Relaxed structures from a DFT study of Cu on In's site at the P core of the perfect 60° dislocation in InP (F-43m)

They can include metastable forms and reference structures, such as a clean host or a free molecule. Learned potentials proposed many of the starting structures, and made any amorphous part.

The defect in the dipole's cell (CuIn287P288, charge -2), relaxed in r2SCAN:
576
Lattice="19.6787 -20.5315 -0.9592 23.5939 20.5315 0.4259 0 0 16.707" pbc="T T T"
P 25.766 -0.467 -0.301
P 23.934 -3.847 -0.019
In 19.038 -2.974 -0.027
In 26.343 -2.988 -0.024
In 24.01 -16.682 0.138
P 21.711 -7.26 0.146
In 24.115 -6.411 0.115
P 16.693 -3.872 0.074
P 31.567 -3.565 0.107
P 21.532 -17.541 0.174
P 24.146 -14.103 0.203
In 26.594 -13.27 0.218
In 19.355 -13.246 0.249
P 26.641 -10.673 0.2
In 21.782 -9.824 0.205
In 29.073 -9.805 0.241
P 29.084 -7.186 0.16
In 16.895 -6.413 0.215
In 31.509 -6.224 0.208
In 16.821 -16.69 0.251
P 16.958 -14.136 0.324
P 19.38 -10.687 0.26
P 11.422 -0.66 0.254
In 14.617 -9.837 0.372
P 14.535 -7.306 0.369
In 12.037 -3.102 0.406
In 34.194 -2.89 0.41
P 12.236 -10.698 0.514
P 42.121 -0.472 0.546
In 9.805 -6.566 0.607
In 37.47 0.441 0.603
P 7.401 -7.324 0.738
P 9.75 -4.084 0.734
P 34.995 -0.414 0.69
P 38.006 2.961 0.755
In 5.367 -2.933 0.865
In 33.452 4.071 0.932
In 35.859 7.319 0.873
P 6.055 -0.455 1.047
In 8.626 0.366 0.992
In 1.311 0.458 1.026
P 33.443 6.576 0.988
P 31.095 3.184 1.062
In 31.016 10.699 1.087
P 9.227 2.904 1.175
In 28.661 7.359 1.167
P 28.619 9.879 1.194
In 11.781 3.604 1.325
P 11.773 6.262 1.286
P 26.313 6.424 1.304
In 14.18 7.211 1.345
P 14.203 9.831 1.274
P 21.485 9.815 1.343
In 16.637 10.674 1.334
In 23.884 10.697 1.299
P 23.948 13.249 1.33
P 16.715 13.259 1.331
In 26.346 14.158 1.27
In 26.446 3.881 1.363
P 19.116 6.396 1.4
In 21.518 7.255 1.378
In 19.162 14.094 1.361
P 19.383 16.655 1.423
P 26.541 16.699 1.355
In 21.845 17.543 1.413
P 16.859 2.965 1.491
P 24.107 2.961 1.486
In 19.26 3.831 1.501
P 14.944 -0.526 1.646
P 29.323 -0.416 1.735
In 17.28 0.418 1.729
In 24.518 0.429 1.748
P 22.154 -0.46 1.786
In 22.651 -2.99 2.04
In 31.424 0.865 2.034
P 20.267 -3.847 2.084
P 27.677 -3.802 2.098
In 30.116 -2.894 2.137
P 25.372 -7.249 2.213
In 20.477 -6.401 2.225
In 27.792 -6.383 2.232
In 15.479 -3.003 2.152
P 17.95 -17.582 2.326
In 20.378 -16.673 2.271
P 20.533 -14.11 2.329
In 22.957 -13.251 2.298
P 22.995 -10.678 2.292
P 30.273 -10.732 2.341
In 18.186 -9.818 2.35
In 25.416 -9.829 2.284
P 18.096 -7.269 2.307
P 32.72 -7.164 2.319
In 15.81 -13.233 2.416
P 15.803 -10.694 2.45
In 13.348 -6.488 2.483
In 35.192 -6.391 2.458
P 13.199 -3.976 2.478
P 35.378 -3.81 2.504
In 11.04 -9.884 2.619
In 37.898 -2.992 2.558
In 41.02 0.423 2.649
P 10.991 -7.38 2.681
P 38.558 -0.487 2.682
In 6.28 -6.425 2.845
In 34.053 0.687 2.82
In 8.761 -3.146 2.88
In 36.957 3.93 2.857
P 37.013 6.458 2.947
P 6.356 -3.9 2.956
P 34.563 3.168 2.997
P 2.392 -0.431 3.123
In 4.861 0.465 3.083
In 32.261 7.383 3.092
P 9.484 -0.698 3.194
P 5.481 2.989 3.205
In 29.917 4.052 3.163
P 29.87 6.558 3.241
P 32.214 9.89 3.16
In 8.002 3.783 3.256
P 8.101 6.38 3.279
In 12.995 10.738 3.35
In 27.443 10.733 3.294
In 10.565 7.166 3.367
In 25.111 7.283 3.396
P 17.854 9.809 3.428
P 25.065 9.83 3.382
In 20.274 10.665 3.432
P 20.352 13.23 3.446
P 27.474 13.265 3.35
In 22.772 14.111 3.425
In 25.419 17.585 3.448
P 13.126 2.84 3.453
P 27.648 3.012 3.456
In 15.534 3.777 3.547
P 15.444 6.369 3.452
P 22.733 6.395 3.469
In 17.863 7.23 3.479
P 22.99 16.664 3.492
In 13.529 0.259 3.603
P 20.51 2.966 3.61
In 22.888 3.84 3.562
In 20.895 0.424 3.843
In 28.076 0.502 3.782
P 25.761 -0.47 3.864
P 18.518 -0.45 3.874
P 23.928 -3.85 4.148
In 26.337 -2.99 4.148
In 19.03 -2.973 4.154
P 21.707 -7.262 4.315
P 29.084 -7.193 4.335
In 24.112 -6.413 4.288
P 16.684 -3.867 4.264
P 31.568 -3.568 4.284
P 21.525 -17.542 4.361
In 16.824 -16.691 4.422
In 23.996 -16.681 4.351
P 24.144 -14.104 4.39
In 26.593 -13.275 4.412
In 19.357 -13.249 4.424
P 19.379 -10.689 4.429
P 26.641 -10.679 4.381
In 21.782 -9.827 4.378
In 29.074 -9.813 4.415
In 16.888 -6.408 4.397
In 31.509 -6.228 4.384
P 11.335 -0.649 4.404
P 16.959 -14.137 4.487
In 14.619 -9.852 4.553
P 14.538 -7.326 4.561
In 12 -3.092 4.572
In 34.194 -2.891 4.586
P 12.232 -10.697 4.694
P 42.126 -0.474 4.735
In 9.808 -6.585 4.796
In 37.474 0.439 4.778
P 7.398 -7.33 4.916
P 34.999 -0.416 4.865
P 38.008 2.959 4.929
P 9.744 -4.11 4.963
In 5.322 -2.945 5.065
In 33.452 4.069 5.108
In 35.857 7.319 5.051
P 5.862 -0.442 5.203
In 1.316 0.457 5.24
P 31.094 3.181 5.238
P 33.442 6.573 5.165
In 8.367 0.296 5.263
P 9.169 2.841 5.34
In 28.66 7.357 5.343
In 31.012 10.694 5.264
P 28.615 9.876 5.37
In 11.736 3.526 5.516
In 26.446 3.881 5.538
P 11.764 6.211 5.471
P 26.312 6.423 5.479
In 14.165 7.187 5.525
P 14.197 9.813 5.452
P 21.477 9.808 5.519
In 16.631 10.664 5.511
In 23.876 10.69 5.476
P 23.936 13.243 5.508
P 16.714 13.251 5.507
In 19.161 14.09 5.538
In 26.332 14.149 5.452
P 26.508 16.691 5.536
P 19.106 6.382 5.576
In 21.508 7.247 5.554
P 19.386 16.652 5.6
In 21.85 17.541 5.592
P 16.839 2.948 5.668
P 24.108 2.96 5.66
In 19.244 3.814 5.679
P 14.815 -0.523 5.91
P 22.167 -0.464 5.948
P 29.319 -0.418 5.907
In 17.189 0.392 5.92
In 24.526 0.429 5.918
In 22.656 -2.993 6.212
In 31.423 0.86 6.202
P 20.275 -3.851 6.254
P 27.673 -3.804 6.27
In 15.466 -2.987 6.339
In 30.113 -2.895 6.31
P 25.368 -7.249 6.388
In 20.482 -6.404 6.397
In 27.789 -6.384 6.405
P 17.946 -17.577 6.505
In 20.376 -16.672 6.462
P 20.53 -14.109 6.508
In 22.955 -13.251 6.485
P 22.991 -10.678 6.469
P 30.272 -10.734 6.516
In 18.191 -9.824 6.523
In 25.413 -9.83 6.463
P 18.104 -7.276 6.476
P 32.721 -7.165 6.494
In 15.816 -13.256 6.587
P 15.817 -10.723 6.615
In 35.192 -6.391 6.633
P 13.185 -3.975 6.636
In 13.332 -6.493 6.658
P 35.379 -3.81 6.68
In 37.899 -2.992 6.733
In 11.038 -9.886 6.804
In 41.018 0.426 6.833
P 10.979 -7.382 6.88
P 38.557 -0.487 6.86
In 6.285 -6.407 7.019
In 34.051 0.683 6.993
In 36.956 3.924 7.031
P 6.38 -3.886 7.129
In 8.762 -3.003 7.064
P 37.013 6.451 7.121
P 9.566 -0.628 7.25
P 34.561 3.164 7.173
P 2.411 -0.434 7.334
In 29.917 4.049 7.339
In 32.259 7.38 7.269
P 32.213 9.887 7.336
In 4.895 0.45 7.367
P 5.487 2.98 7.403
In 8.018 3.755 7.447
P 29.869 6.555 7.417
P 8.104 6.361 7.465
In 10.562 7.164 7.536
In 12.994 10.737 7.523
In 27.445 10.738 7.47
P 27.479 13.27 7.526
P 27.647 3.011 7.631
P 15.438 6.351 7.63
P 22.736 6.398 7.643
In 25.113 7.286 7.57
P 17.851 9.803 7.604
P 25.067 9.833 7.557
In 20.271 10.662 7.608
P 20.35 13.228 7.624
In 22.77 14.11 7.606
In 25.415 17.586 7.644
P 13.112 2.768 7.658
In 15.513 3.752 7.724
In 22.894 3.844 7.735
In 17.856 7.223 7.654
P 22.988 16.663 7.676
P 20.518 2.968 7.783
P 18.552 -0.451 8.017
P 25.762 -0.47 8.039
In 20.919 0.426 7.999
In 28.077 0.502 7.957
In 13.601 0.198 8.081
P 23.929 -3.848 8.324
In 19.043 -2.973 8.325
In 26.338 -2.99 8.323
P 16.703 -3.875 8.424
P 21.531 -17.543 8.545
P 21.707 -7.26 8.492
P 29.083 -7.19 8.509
In 24.112 -6.412 8.464
P 31.566 -3.567 8.458
In 16.821 -16.69 8.604
In 24.013 -16.692 8.556
P 24.147 -14.11 8.572
In 26.598 -13.285 8.598
In 19.354 -13.248 8.603
P 19.378 -10.688 8.608
P 26.641 -10.684 8.557
In 21.78 -9.825 8.556
In 29.071 -9.809 8.587
In 16.898 -6.416 8.565
In 31.508 -6.226 8.558
P 16.956 -14.136 8.672
In 14.632 -9.891 8.712
P 14.563 -7.373 8.699
In 12.057 -3.244 8.795
In 34.194 -2.89 8.762
P 12.237 -10.71 8.87
P 42.125 -0.471 8.917
In 9.784 -6.552 8.985
P 34.996 -0.415 9.041
In 37.471 0.439 8.955
P 7.388 -7.332 9.092
P 9.716 -4.069 9.144
P 38.006 2.959 9.107
In 5.348 -2.929 9.239
P 11.518 -0.804 9.194
In 35.856 7.308 9.226
In 33.45 4.066 9.284
P 33.44 6.57 9.341
P 6.029 -0.46 9.429
In 8.643 0.258 9.423
In 1.318 0.455 9.441
P 31.092 3.181 9.415
In 31.011 10.693 9.439
P 9.221 2.85 9.541
In 28.66 7.356 9.519
P 28.614 9.875 9.545
P 11.773 6.253 9.648
P 14.203 9.827 9.628
In 26.341 14.157 9.629
In 11.755 3.595 9.682
In 26.448 3.881 9.714
P 26.312 6.423 9.655
In 14.178 7.206 9.698
In 21.522 7.259 9.729
P 21.485 9.818 9.695
In 16.637 10.672 9.687
In 23.883 10.697 9.653
P 23.944 13.249 9.685
P 16.716 13.257 9.684
In 19.163 14.093 9.716
P 26.527 16.696 9.717
P 16.872 2.964 9.84
P 24.109 2.961 9.836
P 19.12 6.403 9.751
P 19.385 16.655 9.778
In 21.848 17.544 9.774
In 19.268 3.84 9.85
P 22.17 -0.459 10.125
P 29.318 -0.418 10.084
In 17.379 0.43 10.117
In 24.53 0.429 10.093
P 15.065 -0.506 10.158
P 20.279 -3.85 10.432
P 27.673 -3.802 10.446
In 22.659 -2.989 10.39
In 31.421 0.861 10.379
In 15.528 -3.009 10.523
In 30.113 -2.895 10.487
In 20.376 -16.671 10.639
P 22.991 -10.674 10.645
In 25.414 -9.827 10.635
P 25.369 -7.247 10.563
In 20.482 -6.403 10.575
In 27.79 -6.383 10.581
P 17.945 -17.576 10.684
P 20.529 -14.107 10.686
In 22.954 -13.248 10.659
P 30.273 -10.715 10.69
In 18.187 -9.824 10.701
P 18.103 -7.275 10.655
P 32.722 -7.156 10.67
In 15.812 -13.245 10.771
P 15.808 -10.709 10.808
In 13.394 -6.625 10.828
In 35.194 -6.386 10.81
P 13.316 -4.138 10.788
P 35.379 -3.806 10.858
In 37.899 -2.99 10.912
In 11.034 -9.895 10.973
P 10.996 -7.391 11.034
P 38.555 -0.484 11.038
In 41.016 0.427 11.013
In 6.281 -6.412 11.197
In 34.048 0.684 11.17
In 36.954 3.925 11.209
P 6.337 -3.896 11.327
In 8.707 -3.024 11.272
P 37.012 6.451 11.3
P 34.56 3.165 11.351
In 32.258 7.378 11.446
P 11.58 -0.936 11.465
P 2.458 -0.438 11.506
In 29.917 4.05 11.517
P 32.209 9.885 11.512
In 4.993 0.397 11.586
P 5.524 2.956 11.587
P 8.113 6.347 11.644
P 29.867 6.556 11.594
In 27.447 10.736 11.647
In 8.068 3.717 11.671
In 10.555 7.189 11.713
In 25.117 7.288 11.748
P 25.069 9.834 11.735
In 12.997 10.748 11.699
P 27.478 13.266 11.705
P 9.422 -0.572 11.754
P 13.147 2.922 11.844
P 27.647 3.013 11.809
P 15.462 6.393 11.805
P 22.74 6.403 11.821
In 17.88 7.248 11.831
P 17.863 9.823 11.782
In 20.282 10.674 11.785
P 20.357 13.237 11.801
In 22.777 14.117 11.782
In 25.424 17.595 11.82
In 15.576 3.808 11.898
In 22.901 3.851 11.912
P 22.996 16.668 11.852
P 20.527 2.974 11.959
In 13.665 0.411 12.11
In 28.078 0.503 12.136
P 18.615 -0.451 12.238
P 25.763 -0.468 12.218
In 20.967 0.438 12.203
P 23.931 -3.847 12.502
In 19.07 -2.977 12.518
In 26.341 -2.989 12.502
In 24.114 -6.41 12.641
P 16.73 -3.882 12.624
P 31.565 -3.564 12.636
P 21.537 -17.544 12.716
In 24.019 -16.687 12.703
P 24.15 -14.104 12.743
P 26.641 -10.674 12.731
In 21.78 -9.822 12.731
P 21.708 -7.258 12.67
P 29.083 -7.184 12.687
In 31.509 -6.223 12.736
In 16.818 -16.687 12.78
In 26.6 -13.273 12.756
In 19.352 -13.245 12.778
P 19.378 -10.685 12.785
In 29.071 -9.802 12.765
In 16.907 -6.422 12.751
In 12.053 -3.174 12.764
P 16.955 -14.132 12.851
In 14.632 -9.88 12.923
P 14.567 -7.36 12.941
In 34.192 -2.89 12.939
P 12.237 -10.705 13.044
In 9.82 -6.554 13.14
P 42.137 -0.469 13.091
In 37.464 0.441 13.131
P 34.991 -0.413 13.219
P 7.413 -7.313 13.265
P 9.773 -4.064 13.285
P 38.004 2.96 13.285
In 5.302 -2.872 13.423
In 35.857 7.312 13.404
In 33.451 4.067 13.462
P 33.441 6.572 13.519
P 6.234 -0.524 13.568
In 1.339 0.448 13.598
P 31.092 3.182 13.593
In 31.02 10.709 13.617
Cu 9.264 0.548 13.702
P 9.311 2.801 13.72
In 28.665 7.364 13.698
P 28.624 9.885 13.723
P 11.791 6.317 13.822
P 26.317 6.43 13.833
P 14.213 9.85 13.804
In 23.883 10.695 13.831
In 26.34 14.15 13.807
In 11.747 3.686 13.883
In 26.451 3.887 13.892
P 19.121 6.4 13.929
In 14.199 7.236 13.877
In 21.522 7.258 13.908
P 21.485 9.817 13.873
In 16.646 10.686 13.865
P 23.943 13.245 13.863
P 16.721 13.269 13.861
In 19.169 14.1 13.893
P 26.515 16.684 13.896
In 21.855 17.548 13.948
P 16.872 2.974 14.022
P 24.113 2.964 14.015
In 19.275 3.835 14.03
P 19.39 16.661 13.955
P 14.949 -0.512 14.203
P 22.192 -0.459 14.322
P 29.317 -0.416 14.265
In 17.299 0.431 14.251
In 24.546 0.435 14.282
P 20.293 -3.853 14.624
P 27.674 -3.801 14.626
In 22.672 -2.99 14.575
In 31.42 0.863 14.562
P 25.369 -7.244 14.742
In 15.479 -3.014 14.672
In 30.113 -2.893 14.666
In 20.374 -16.667 14.802
In 22.953 -13.242 14.826
P 22.991 -10.67 14.821
In 25.414 -9.823 14.812
P 18.11 -7.277 14.84
P 32.722 -7.154 14.848
In 20.489 -6.406 14.759
In 27.79 -6.381 14.761
P 17.944 -17.575 14.858
P 20.529 -14.103 14.859
P 30.273 -10.707 14.871
In 18.193 -9.825 14.882
P 13.17 -3.921 14.946
In 15.814 -13.25 14.955
P 15.816 -10.715 14.999
In 13.343 -6.447 14.998
In 35.194 -6.384 14.988
P 35.378 -3.805 15.034
In 11.046 -9.88 15.147
In 37.897 -2.99 15.087
P 11 -7.374 15.211
P 38.549 -0.483 15.211
In 41.007 0.429 15.176
In 6.3 -6.397 15.372
In 8.778 -2.999 15.387
In 34.048 0.685 15.35
In 36.955 3.926 15.387
P 6.395 -3.876 15.462
P 34.561 3.165 15.528
P 37.012 6.452 15.477
P 9.665 -0.598 15.594
In 5.028 0.394 15.577
In 32.262 7.387 15.623
P 2.478 -0.438 15.671
P 5.529 2.958 15.735
In 8.063 3.755 15.731
In 29.919 4.054 15.695
P 32.219 9.896 15.689
P 8.114 6.369 15.808
P 29.872 6.561 15.772
In 27.452 10.743 15.825
In 10.56 7.2 15.893
In 25.117 7.289 15.926
P 25.073 9.836 15.912
In 12.999 10.751 15.879
P 27.494 13.274 15.879
P 13.147 2.872 15.976
P 27.649 3.015 15.987
P 15.458 6.386 15.982
P 22.739 6.401 15.999
In 17.876 7.243 16.009
P 17.861 9.819 15.958
In 20.28 10.672 15.963
P 20.357 13.236 15.978
In 22.776 14.116 15.958
P 22.996 16.667 16.03
In 25.422 17.598 15.99
P 20.521 2.972 16.141
In 15.552 3.796 16.077
In 22.898 3.846 16.091
In 13.589 0.299 16.182
In 28.08 0.506 16.319
P 18.554 -0.448 16.382
In 20.924 0.429 16.364
